The O_Si defect in diamond cubic silicon in Fd-3m (in its lowest form at each charge) was studied in HSE06 hybrid DFT, where its relaxation volume (charge -1, Fermi level at the valence band top) equals -11.7 Å³, its relaxation volume (charge -1, Fermi level at the conduction band bottom) equals -8.8 Å³, its slope of the formation energy with tensile biaxial strain in the (001) plane (charge -1, Fermi level at the valence band top, minimum over orientations) equals 17 meV/%, its slope of the formation energy with tensile biaxial strain in the (001) plane (charge -1, Fermi level at the valence band top, maximum over orientations) equals 235 meV/%, its slope of the formation energy with tensile strain under uniaxial stress along [110] (charge -1, Fermi level at the valence band top, minimum over orientations) equals 8 meV/% and its slope of the formation energy with tensile strain under uniaxial stress along [110] (charge -1, Fermi level at the valence band top, maximum over orientations) equals 168 meV/%.
Within r2SCAN meta-GGA, a nearest-neighbor v_N–F_N pair in alpha-gallium nitride (in the lowest form on its migration path) (remark: the pair may not be bound; a rival form or path lies close; not checked against measurements) is found to have a relaxation volume (charge +3, Fermi level at the valence band top) of 7.5 Å³ and a relaxation volume (charge +3, Fermi level at the conduction band bottom) of 24.6 Å³.
As on Ga's site in β-Ga2O3 in C2/m (in its lowest form at each charge) was studied in DD-r²SCAN (remark: not checked against measurements), where its relaxation volume (charge 0) equals 9.3 Å³, its slope of the formation energy with tensile biaxial strain in the (001) plane (charge 0) equals -165 meV/% and its slope of the formation energy with tensile strain under uniaxial stress along [100] (charge 0) equals -51 meV/%.
The Ga_Co defect in fluorite-type cobalt disilicide was studied in RPBE (remark: not checked against measurements), where its relaxation volume equals 10.5 Å³, its slope of the formation energy with tensile biaxial strain in the (001) plane equals -84 meV/% and its slope of the formation energy with tensile strain under uniaxial stress along [100] equals -26 meV/%.